DFT results

PET-OMAD-S+D3(BJ) (machine-learned potential) predicts that beta-Ge₃N₄ has a mean atomic volume of 12.2 A^3/atom.
MACE-MPA-0 (machine-learned potential) predicts that a neutral Sb vacancy (V_Sb) in half-Heusler ScNiSb (pure-element reservoirs, 48-atom supercell) has an E_form of 4.52 eV.
LDA gives a neutral Sb vacancy in Li3Sb (Fm-3m) (32-atom cell, Li-rich) an E_form of 1.01 eV.
GGA-PBE gives a Mo dopant on a Nb site (Mo_Nb) (site 1 of 4) in TaNb₂N₃ (Cm) (1 out of 12) a substitution energy E_sub of 1.72 eV.
GGA-PBEsol gives MgCd3O4 (P-43m) a mean atomic volume of 15.1 A^3/atom.
GGA-PBEsol gives the (112̄0) face of Cs₂O (R3̄m) (10.6 Å thick layer) (remark: doubtful: it includes the strain energy of another functional's geometry) a surface energy of 0.19 J/m2.
r2SCAN+SOC predicts that a neutral W vacancy (site 1 of 2) in TaW2Mo2N5 (P3m1) (40-atom cell, from the pure elements) (remark: doubtful: it includes the strain energy of another functional's geometry) has an E_form of -1.77 eV.
GGA-PBE gives the (112̄0) face of HfTiN₂ (P6̄m2) (9.2 Å thick layer) a DOS within ~0.2 eV of EF of 0.582 states/eV per atom.
GGA-PBEsol gives a (110) slab of CoNiAl₂ (thickness of about 8 Å, with substitution of the outermost Al by Si) a vacuum work function of 5.06 eV.
PBE+D3(BJ) gives a 2D slab of MoSeTe (R3m) (thickness of 5 layers) an average nearest-neighbor distance of 2.598 Å, a thickness d from the bottommost to the topmost atom of 29.84 Å and an average interlayer distance d of 6.586 Å.
MACE-MPA-0 (machine-learned potential) gives HfNb2MnP2 (Pmn21) an enthalpy of formation of -0.76 eV/atom.
PET-OMat-S (machine-learned potential) gives Zr4Nb2C3N3 (Pm) a compression modulus of 245 GPa.
LDA predicts that the (001) face of rock-salt VC (Fm3̄m) (18.8 Å thick layer) has a DOS within ~0.2 eV of EF of 0.568 states/eV per atom.
r²SCAN predicts that a Sb dopant on a Zn site (Sb_Zn) in AlGaZnO₄ (Imma) (1 out of 4) has a theoretical maximum gap around the Fermi energy of 1.131 eV and a theoretical occupied-unoccupied gap of 0.217 eV.
HSEsol predicts that the (001) face of LiNbO₃ (C2/c) (4.9 Å thick layer) has a conduction band minimum below the vacuum level of 2.88 eV. Experiment gives LiNbO3 (R3c) an electron affinity of 1.5 eV.
GGA-PBE predicts that the (100) face of SnMgO₂ (P4/nmm) (9.3 Å thick layer) has an E_vac − E_VBM of 4.92 eV.